Simulation summary

Formula  Case  Functional  Remark  Transition level above valence band of Si (+1/0) [eV]  Transition level above valence band of Si (0/-1) [eV]
interstitial H near the interface of HfO2/SiO2 on Si(110)  6.5 Å into the Si from interface 1, the upper (110) face of Si against SiO2, bonded to 2 Si at charge +1, bonded to 1 Si at charge -1  HISS  one site in one model; a metastable level in HSE06; the same calculation in HSE06 missed its lab check  1.25  0.88